First-principles data

the gas-phase silylation BCl3 + SiH2Cl2 → BCl2SiHCl2 + HCl / transition-state theory with Eckart tunneling on ωB97M-V//ωB97X-D3(BJ) (remark: not checked against measurements) / log₁₀ reaction probability per collision (100 °C, high-pressure limit): -31.2 / log₁₀ reaction probability per collision (200 °C, high-pressure limit): -25.7 / log₁₀ reaction probability per collision (300 °C, high-pressure limit): -22.0 / log₁₀ reaction probability per collision (400 °C, high-pressure limit): -19.4
gas-phase ligand exchange Pt(CH3)2(cod) + Si2H6 → PtH(CH3)(cod) + CH3SiH2SiH3, cod: 1,5-cyclooctadiene / transition-state theory with Eckart tunneling on ωB97M-V//ωB97X-D3(BJ) (remark: not checked against measurements; part of the path wasn't followed, so the barrier may be higher) / log₁₀ reaction probability per collision (100 °C, high-pressure limit): -13.9 / log₁₀ reaction probability per collision (200 °C, high-pressure limit): -12.3 / log₁₀ reaction probability per collision (300 °C, high-pressure limit): -11.3 / log₁₀ reaction probability per collision (400 °C, high-pressure limit): -10.5
metathesis reaction Ga(CH3)3 + Si2H6 → GaH(CH3)2 + CH3SiH2SiH3 in the gas phase / transition-state theory with Eckart tunneling on ωB97M-V//ωB97X-D3(BJ) (remark: not checked against measurements) / log₁₀ reaction probability per collision (100 °C, high-pressure limit): -21.4 / log₁₀ reaction probability per collision (200 °C, high-pressure limit): -18.0 / log₁₀ reaction probability per collision (300 °C, high-pressure limit): -15.8 / log₁₀ reaction probability per collision (400 °C, high-pressure limit): -14.2
gas-phase reaction MoF6 + C6H5OH → Mo(OC6H5)F5 + HF, second reactant: a molecular model of a phenolic hydroxyl; surface modeled: an oxidised carbon mask, or a resist / transition-state theory with Eckart tunneling on ωB97M-V//ωB97X-D3(BJ) (remark: not checked against measurements) / log₁₀ reaction probability per collision (100 °C, high-pressure limit): -13.5 / log₁₀ reaction probability per collision (200 °C, high-pressure limit): -11.9 / log₁₀ reaction probability per collision (300 °C, high-pressure limit): -10.9 / log₁₀ reaction probability per collision (400 °C, high-pressure limit): -10.1
a-TiO2 slab with 4.1 surface OH per nm², reaction O-H* + Ti(NMe2)4 → O-Ti(NMe2)3* + HNMe2 (Ti(NMe2)4 = tetrakis(dimethylamido)titanium), 1.46 nm² periodic slab, gas held at 10 Pa / transition-state theory on rev-vdW-DF2//r2SCAN+rVV10 (remark: this method missed its lab check on sticking probabilities; an upper limit; no saddle was found; one patch of a glass that a learned potential made) / log10 of the reaction probability per impingement at T = 250 °C: 0.0
gas-phase oxidative-addition pathway from PtCl2(CO)2 + H2O to PtH(OH)Cl2(CO)2 / transition-state theory with Eckart tunneling on ωB97M-V//ωB97X-D3(BJ) (remark: this method missed its lab check on rates; may be far slower at low pressure) / log₁₀ reaction probability per collision (100 °C, high-pressure limit): -41.5 / log₁₀ reaction probability per collision (200 °C, high-pressure limit): -33.7 / log₁₀ reaction probability per collision (300 °C, high-pressure limit): -28.6 / log₁₀ reaction probability per collision (400 °C, high-pressure limit): -24.9
the gas-phase abstraction HfI4 + H → HfI3 + HI / transition-state theory with Eckart tunneling on ωB97M-V//ωB97X-D3(BJ) (remark: not checked against measurements; a lower saddle may exist; part of the path wasn't followed, so the barrier may be higher; strong spin-orbit coupling is left out) / log₁₀ reaction probability per collision (100 °C, high-pressure limit): -6.5 / log₁₀ reaction probability per collision (200 °C, high-pressure limit): -5.2 / log₁₀ reaction probability per collision (300 °C, high-pressure limit): -4.4 / log₁₀ reaction probability per collision (400 °C, high-pressure limit): -3.9
gas-phase insertion SiH(N(CH3)2)3 + SiH2 → CH3N(CH3)Si(N(CH3)2)(SiH3)N(CH3)CH3 / transition-state theory with Eckart tunneling on ωB97M-V//ωB97X-D3(BJ) (remark: this method missed its lab check on rates; in ωB97M-V at 300 °C it's limited by collisions, so only an upper bound; overstated, as the saddle lies below the reactants; may be far slower at low pressure) / log₁₀ reaction probability per collision (100 °C, high-pressure limit): 0.0 / log₁₀ reaction probability per collision (200 °C, high-pressure limit): 0.0 / log₁₀ reaction probability per collision (300 °C, high-pressure limit): 0.0 / log₁₀ reaction probability per collision (400 °C, high-pressure limit): -0.2
hydroxylated ZrO2(-111) in the monoclinic phase, with 4.5 bridging OH/nm², reaction OH* + AcOH → OAc* + H2O (AcOH = acetic acid), 1.33 nm² periodic slab, gas held at 10 Pa / transition-state theory on r2SCAN+rVV10 (remark: this method missed its lab check on sticking probabilities; an upper limit; no saddle was found) / log10 of the reaction probability per impingement at T = 250 °C: 0.0
gas-phase oxidative-addition pathway from Co(CO)2(NO) + Si2H6 to Co(SiH3)2(CO)2(NO) / transition-state theory with Eckart tunneling on ωB97M-V//ωB97X-D3(BJ) (remark: this method missed its lab check on rates; spin-contaminated; overstated, as the saddle lies below the reactants; may be far slower at low pressure) / log₁₀ reaction probability per collision (100 °C, high-pressure limit): -6.3 / log₁₀ reaction probability per collision (200 °C, high-pressure limit): -6.3 / log₁₀ reaction probability per collision (300 °C, high-pressure limit): -6.4 / log₁₀ reaction probability per collision (400 °C, high-pressure limit): -6.4
the gas-phase ligand exchange Ni(CH2CHCH2)Cp + Zn(C2H5)2 → Ni(C2H5)Cp + Zn(CH2CHCH2)(C2H5) / transition-state theory with Eckart tunneling on ωB97M-V//ωB97X-D3(BJ) (remark: not checked against measurements) / log₁₀ reaction probability per collision (100 °C, high-pressure limit): -12.3 / log₁₀ reaction probability per collision (200 °C, high-pressure limit): -9.6 / log₁₀ reaction probability per collision (300 °C, high-pressure limit): -8.4 / log₁₀ reaction probability per collision (400 °C, high-pressure limit): -8.0
a-WO3 with 4.1 OH/nm² (W native oxide model), reaction O-H* + Hf(NO3)4 → O-Hf(NO3)3* + HNO3, 1.46 nm² periodic slab, gas held at 10 Pa / transition-state theory on optB88-vdW//r2SCAN+rVV10 (remark: r2SCAN+rVV10 missed its lab check on sticking probabilities; a higher saddle may lie on the way; an upper limit; no saddle was found; one patch of a glass that a learned potential made; the path is probably at a poor site) / log10 of the reaction probability per impingement at T = 250 °C: 0.0